| Crystal | Symmetry | Case | Theory | Average electron effective mass [m₀] |
|---|---|---|---|---|
| CsAu2I3 | Cmcm, #63 | - | optB88-vdW | 0.29 |
| WSe3 | P4/ncc | -1.5% biaxial strain in the (001) plane, other dimensions held | r²SCAN+rVV10 | 0.30 |
| AlGaAsP | Pmm2 | - | BLYP | 0.35 |
| Sr3AsSb | Pm-3m | - | revTPSS | 0.05 |